Simulation summary

| crystal | space group | case | functional | remark | result |
|---|---|---|---|---|---|
| symmetric [1-210] tilt GB on the (30-34) plane in hcp Hf | - | - | DFT-PBEsol | the same calculation in r2SCAN missed its lab check | grain-boundary energy, γ_GB 0.734 J/m² |
| wurtzite zinc oxide | No. 186 | complex formed by silver at the zinc position and the zinc vacancy, charge +1, spin 1, about C1 symmetry, nucleus: O with 3 Zn at 1.97 to 1.99 Å and 1 Ag at 2.25 Å, 6.25 Å from the atom with the most spin | r2SCAN on HSE06 geometries | the ground state is unsure; in a test radical the isotropic part was over 25% off the all-electron value | ¹⁷O hyperfine coupling (A_xx + A_yy + A_zz)/3 -1.67 MHz; ¹⁷O anisotropic HFCC A_aniso (A∥ = A_iso + 2A_aniso) -1.20 MHz |
| O-deficient site (V_O) with added N close to the a-ZrO2/a-Al2O3 interface | - | in the amorphous Al2O3, 0.1 Å away from interface 1 | TASK | one site in one model; the glass itself may hold the carrier; the passivant doesn't stay bonded at the defect; includes a wider rearrangement of the stack; an unsure charge correction; its depth differs with its charge; the same calculation in HSE06 missed its lab check | (+5/+2) charge transition level above the a-ZrO2 VBM 0.20 eV |
| interstitial oxygen close to the interface of SiO2 with the (11-20) face of 4H-SiC | - | 1.7 Å into amorphous SiO2 from interface 1, bonded to 1 O + 1 Si at charge 0 and to 2 Si at charge -2 | DFT-r2SCAN | one site in one model; one charge is only metastable; its rebonding leaves an atom further out short of a bond; its depth differs with its charge; the same calculation in HSE06 missed its lab check | E_t − E_v (0/-1), 4H-SiC -0.07 eV |
| amorphous In-Ga-Zn oxide (In:Ga:Zn = 1:4:1) | - | O atom (bonded to 2 In and 1 Ga; 3.24 Å from the defect) at interstitial H (charge -1; as H on metal; nearest metals Ga at 1.7 Å, Ga at 1.8 Å, Ga at 2.6 Å, Zn at 2.7 Å and In at 3.1 Å) | LAK on r2SCAN geometries | such values missed their lab check; a learned potential made the glass; usually not the lowest form at this charge; the sign means little, as η is near 1 | ¹⁷O quadrupolar coupling constant C_Q -5.21 MHz |
| Ge-O bond breaking by H3PO4(aq) in GeO2 modeled as a Ge(OH)3-OGe(OH)3 cluster | - | microsolvated by 3 extra waters, 1 mol/L etchant, associative route, not the most favorable path found | ωB97M-V/C-PCM//B3LYP-D4 | this method missed its lab check | Gibbs free energy of activation ΔG‡ at 25 °C for the greatest climb from the reactants or any previously reached minimum 45.1 kJ mol⁻¹ |
| quartz (silica) | No. 154 | complex formed by nitrogen at the oxygen position and a lithium interstitial defect, charge -1, spin 1/2, about C1 symmetry, nucleus: O with 2 Si at 1.62 to 1.71 Å, 1.71 Å from the atom with the most spin | r2SCAN on HSE06 geometries | this charge is never the stable one; in a test radical the isotropic part was over 25% off the all-electron value | ¹⁷O hyperfine coupling (A_xx + A_yy + A_zz)/3 -126 MHz; ¹⁷O anisotropic HFCC A_aniso (A∥ = A_iso + 2A_aniso) -23.5 MHz |
| hydroxylated α-Al2O3(0001), with 15.3 bridging OH per nm² | - | band of the bend of OH bonded to two Al (the 2nd highest in wavenumber of 3 such; one mode per cell) at the reacting site after the step O-H* + SiPh(OMe)3 → O-SiPh(OMe)2* + MeOH, 1.4 nm² cell | DFT-PBEsol | not checked against measurements; the product may have lower forms; rough, from few k-points | total in-plane IR intensity per cell (both components added) 290 km/mol |
| bare TiN(100) | - | ordered monolayer of the phosphonic acid C6H6F9O3P (R-PO(OH)2 → RPO3H* + ½ H2, R = 1H,1H,2H,2H-perfluorohexyl), 2.8 molecules per nm², 1 per cell | rev-vdW-DF2 | this kind of calculation missed its lab check | monolayer thickness (top atom of the uncoated surface to top atom of the molecules, excluding H) 8.9 Å |
| the second transition state in the aqueous cleavage of the Ge-Si bond of GeF3-SiH3 (a cluster model of SiGe) by water | - | 3 further explicit waters, in pure water, associative path; at this point: Ge-Si breaks and H transfer | B3LYP-D4/C-PCM | - | distance between the central Ge and the leaving Si 2.639 Å; imag. freq. (abs. value) 1210 cm-1 |
| alpha-gallium nitride | - | complex formed by indium at the gallium position and zinc at the gallium position, M_tot = 1 μ_B at q = 0, M_tot = 0 μ_B at q = -1 | HISS | the carrier changes its orbital on the way; such barriers missed their lab check, and real ones can be far lower | classical barrier to electron trapping by the defect in charge state 0, from configuration-coordinate curves 1.53 eV; ΔE_b for e⁻ capture (Marcus), initial charge state 0 2.39 eV; Marcus barrier height for hole trapping at the defect with charge -1 0.00 eV |
| Ta at the Σ17 (530)[001] symmetric tilt grain boundary in bcc Mo | - | 1.15 solute atoms per nm² | RPBE | the same calculation in r2SCAN missed its lab check | solute segregation energy from its most stable site in bulk Mo to the most favourable segregation site (negative for exothermic segregation) -0.08 eV |